delafossite CuLaO2
functional: r2SCAN meta-GGA
static ε_r: 12